{"compound": "Si7C", "space_group": "P-43m", "method": "DFT (PBE)", "remark": "doubtful", "electronic density of states near the Fermi level (within about 0.2 eV) [states/eV per atom]": 0.048}
{"compound": "PdNi", "space_group": "R3̄m", "method": "DFT-LDA", "remark": "doubtful: it includes the strain energy of another functional's geometry", "structural energy difference relative to the C2/m form [meV/atom]": 38.92}